First-principles data

Crystal, Space group, System, Theory, Remark, Result, experiment
Au1 Pd1 Sc1 Zn1, F4̄3m, -, LAK, -, V/N 18 A^3/atom, -
ordered Rb₀.₆Li₀.₄I, Immm, -, GGA-PBEsol, -, transverse sound velocity vt of the polycrystalline aggregate 1.351 km s⁻¹; elastic-constant Debye temperature TD 134.7 K, -
Ca3 In2 Mg3, P6̄2m, -, PET-OMAD-S (machine-learned potential), -, minimum optical phonon frequency ω_min at the Γ point (imaginary modes negative) 70.11 cm⁻¹, -
Al1 Li1 O4 Zn2, I4̄2m, -, r²SCAN, -, electron band mass 0.34 mₑ, -
BaMgAg2Si, I-4m2, -, PET-MAD-S 1.6 (machine-learned potential), -, V/N 24 A^3/atom, -
Nb1 O6 Sn1 Ta1, Cm, -, DFT-LDA, -, V/N 14 A^3/atom, -
PdTe5, P2/m, -, HSE, -, electronic DOS in a window of about ±0.4 eV centered on the Fermi energy 0.314 states/eV per atom, -
ordered Hf₂Se₀.₅S₀.₅, P6̄m2, -, PET-MAD-S 1.6 (machine-learned potential), -, formation energy per atom -1.1 eV per atom, -
C1 Ge2 Pt3 Ti3, I4̄m2, -, GGA-PBEsol, -, elastic-constant Debye temperature TD 260.7 K, -
Be2 Li3 Na1 Te4, Cm, -, HSE, -, average distance from Te to its 2 nearest neighbors 2.475 angstrom, -
Br2 Ga1 I1, P1̄, at 8 GPa, HSE06+D3, -, minimum optical phonon frequency ω_min at the Γ point (imaginary modes negative) 41.83 cm⁻¹, -
Al1 Ga2 N5 Y2, R3m, -, revPBE0, -, calculated smallest valence-to-conduction band gap at the same k-point 3.360 eV, -
Ag1 S2 Sc1, P4̄2₁m, -, r²SCAN+rVV10, -, V/N 19 A^3/atom, -
solid hydrogen peroxide (HO), -, (110) plane strained biaxially by +0.8%, HSE06+D3, -, unit cell dimension a 4.035 angstrom; unit cell dimension c 7.684 angstrom; D_calc 1.806 g cm⁻³; mean NN distance 0.992 angstrom; minimum first-shell coordination distance d_min of H 0.992 angstrom; distance from hydrogen to the furthest atom in its first coordination sphere 0.992 angstrom, "unstrained HO (solid, P41212): density = 1.6436 g/cm³ (273 K); unstrained HO (tetragonal, P41212): a = 4.06, c = 8 Å (below -0.9 C)"
Mg5 Pd3 Zn3 Zr1, Imm2, -, PET-OMat-S (machine-learned potential), -, V/N 17 A^3/atom, -
Hf1 N3 Ti1 Zr1, P6₃mc, -, r²SCAN, -, formation energy per atom -1.8 eV per atom, -
Au2 Mg1 Sn1 Zn1, P3m1, -, r²SCAN+SOC, -, V/N 20 A^3/atom, -
Ca3SiO5, P-43m, -, GW (G0W0 from HSE06), -, calculated band gap Eg 5.8 eV, -
La2 Ni1 Rh3, R3̄m, -, optB86b-vdW, -, formation energy per atom -0.6 eV per atom, -
Sc2HfTaO, P4/mmm, -, GGA-PBEsol, -, V/N 17 A^3/atom, -
CdP2O6, P-31m, -, DFT-LDA, -, ⟨ε∞⟩ 3.554; directionally averaged long-wavelength refractive index 1.885; Δn (ne − no) -0.034, -
Cd4 Mg1 S4 Se1, R3m, "+2.4% equibiaxial strain in (112̄0), other strain components zero", GGA-PBEsol, doubtful, static k value 10, -
Mg1 Y1 Zn1, P6̄2m, -, r²SCAN, -, V/N 24 A^3/atom, -
ordered Sc₀.₅In₀.₅N, I4₁/amd, -, DFT-LDA, -, electron band mass 0.60 mₑ, -
Pt5 Sb1 Zr1, P4/mmm, -, GGA-PBEsol, -, room-temperature resistivity 43 micro-ohm cm, -
rutile SnO₂, P4₂/mnm, -, HISS, without LO-TO splitting, highest optical phonon frequency at Γ 815 cm⁻¹, "highest zone-centre phonon = 777 cm⁻¹ (rutile, single crystal, B2g mode)"
Sr2AlNbO6, Fm-3m, "+4.5% uniaxial strain along [111], other dimensions held", HSE, -, calculated band gap Eg 4.3 eV, -
Ge1 Sc1, Cmcm, "[001], [100] shear strain component = +1.5%", HISS, -, electronic DOS in a window of about ±0.2 eV centered on the Fermi energy 0.363 states/eV per atom; average vF 6.250 10⁵ m/s; E(ε) − E(0) 1.463 meV per atom; τ_shear 1.657 GPa, -
Pb2 S1 Se2 Sn1, Imm2, -, SevenNet-l3i5 (machine-learned potential), -, V/N 28 A^3/atom, -
Cd1 Hg4 Se2 Te3, Imm2, "+1% equibiaxial strain in (010), other strain components zero", r²SCAN, -, minimum optical phonon frequency ω_min at the Γ point (imaginary modes negative) 14.33 cm⁻¹, -
Pd3 Pt4 Si1, I4/mmm, "[110], [001] shear strain component = +2.25%", rev-vdW-DF2, -, electronic DOS in a window of about ±0.2 eV centered on the Fermi energy 1.010 states/eV per atom, -
Al4 Cu1 Ni1 Rh6, I4/mmm, -, MACE-MPA-0 (machine-learned potential), -, elastic-constant Debye temperature TD 451.8 K, -